Crystal & Symmetry & System & Theory & Electron affinity [eV] \\
\hline
Cs3TaO4 & I-42m & (100) surface, 9.2 Å film & HSE06 & 1.62 \\